Calculated properties

The band of the Si-O stretch of OH bonded to Hf and Si (one mode per cell) at the reacting site after the step O-HfI3* + NH3 → O-HfI2(NH2)* + HI (earlier: HfI4 binds at O-H and loses I as HI) on α-cristobalite SiO2(101) slab bearing 4.9 single silanols (≡Si-OH) per square nanometer of surface (in-plane cell area of 1.6 nm²) was studied in r2SCAN+rVV10 (remark: not checked against measurements; the product may have lower forms), where its absolute IR intensity A per cell (E-field perpendicular to the surface) equals 61 km/mol.